DFT results

transition-state theory on optB88-vdW//r²SCAN+rVV10 predicts that isopropoxodimethylaluminium adsorbed on a full inhibitor layer of butanethiol (bound by BuSH → C4H9S* + ½ H2; 6.1 per nm²) on bare tungsten(110) (supercell area 1.48 nm², p_gas = 10 Pa) (remark: not checked against measurements; with estimated vibrations) has a log10 of the equilibrium fractional coverage by the intact molecule, ignoring reactions (250 °C) of -9.4.
transition-state theory on optB88-vdW//r²SCAN+rVV10 predicts that Si2Cl6 adsorbed on a full inhibitor layer of butanethiol (bound by BuSH → C4H9S* + ½ H2; 5.6 per nm²) on bare TiN(100) (1.78 nm² cell, gas at 10 Pa) (remark: not checked against measurements; the reference layer relaxed to a lower form; with estimated vibrations) has a log10 of the equilibrium fractional coverage by the intact molecule, ignoring reactions (400 °C) of -9.8.